Computed values

| Formula | Symmetry | System | Functional | Result | expt. |
|---|---|---|---|---|---|
| bismuth sulfide (Bi2S3) | R-3m, No. 166 | biaxial ε_∥ = -1.5%, (0001) plane | r²SCAN+D3(BJ) | a 3.953 Å; cell parameter along the c axis 28.48 Å; ρ 6.646 g/cm³; mean nearest-neighbour (NN) spacing 2.761 Å; shortest Bi nearest-neighbour distance 2.711 Å; maximum distance from Bi to its first-shell neighbors 2.960 Å | unstrained Bi2S3 (bismuthinite, Pnma): density = 6.8 g/cm³ (specific gravity of mineral) |
| Ga3AlN2Sb2 | Pmm2, No. 25 | - | DFT-PBEsol | a 3.176 Å; unit cell dimension b 4.031 Å; cell parameter along the c axis 11.55 Å; ρ 5.703 g/cm³; mean nearest-neighbour (NN) spacing 2.146 Å | - |
| Mg2HfGeO6 | R3, No. 146 | - | DFT-HSE06 | calculated direct band gap 5.558 eV | - |
| Ir4GeSi | R-3m, No. 166 | - | DFT-PBE | calculated bandgap 0.00 eV | - |